Computed values

When Dy5Ni2In4 in Pbam is calculated with r2SCAN, the states at the Fermi level is 0.63 per eV per atom. We ran r²SCAN shifted to the HSE06 gap on Ca4TiN4 in P-1 and found that its refractive index at long wavelengths is 2.36, its electronic permittivity is 5.55, its refractive index at 589 nm is 2.52, its birefringence at long wavelengths is 0.061, its birefringence at 589 nm is 0.080 and its onset of direct absorption at 1 per μm is 2.94 eV. When BaCoGd2O5 in Immm, No. 71 is calculated with r²SCAN+U, the gap slope with pressure is -28.9 meV/GPa, the calculated gap slope with log volume is 3.97 eV, the calculated least direct gap slope with log volume is 3.97 eV, the log moment slope with log volume is 0.03 and the hydrostatic bulk modulus is 137 GPa. When AsGe3Te3Y8 in R-3m, No. 166 is calculated with r²SCAN+rVV10, the mean Bader basin volume (Y) is 19.5 Å³, the mean Bader basin volume (Ge) is 36.5 Å³, the mean Bader basin volume (As) is 34.4 Å³ and the mean Bader basin volume (Te) is 41.5 Å³. When Ta3WB4 in Pm is calculated with r2SCAN, the plasma frequency is 5.20 eV, the rms Fermi velocity is 6.73 ×10⁵ m/s, the resistivity times mean free path is 13.3 ×10⁻¹⁶ Ω m², the lowest plasma frequency is 4.45 eV, the highest plasma frequency is 6.04 eV and the resistivity times mean free path along best axis is 10.5 ×10⁻¹⁶ Ω m². We ran r²SCAN+U on Ba2Cr2LaO8Ta in P4/mmm, No. 123 and found that its field gradient Vzz (Ba) is 2.92 ×10²¹ V/m², its field gradient's asymmetry (Ba) is 0.00, its quadrupole coupling size (Ba) is 16.6 MHz, its highest NQR line (Ba) is 8.32 MHz, its field gradient Vzz (La) is -3.73 ×10²¹ V/m² and its field gradient's asymmetry (La) is 0.00. When GeNb3S6 in P63/mcm, No. 193 is calculated with r2SCAN, the shear modulus is 50.0 GPa, the Young's modulus is 121 GPa, the Poisson ratio is 0.21, the density is 4.56 g/cm³, the hydrostatic bulk modulus is 65.1 GPa and the universal anisotropy index is 0.64. Experiment gives GeNb3S6 (2H-NbS2 superstructure, hexagonal) a density of 4.64 g/cm³ (calculated from lattice parameters, X-ray). When IrMg3Pd2Y3 in P-62m, No. 189 is calculated with r2SCAN, the reflectance (450 nm) is 44 %, the reflectance (550 nm) is 54 %, the reflectance (633 nm) is 64 % and the reflectance (650 nm) is 64 %.